First-principles data

With optB88-vdW//rev-vdW-DF2, we obtain for the reaction MoH2(cyclo[CCHCHCHCH])(Cp)* → MoH2(Cp)* + cyclo[CCHCHCHCH]* on Si-terminated tetragonal MoSi2(112) (remark: the same calculation in rev-vdW-DF2 missed its lab check; the barrier may be far too high, as the path may not begin at the reactant's lowest pose; an earlier saddle may be higher; no saddle, and the path may rise further) an activation energy along the proposed path, from the adsorbed reactant of 1.11 eV.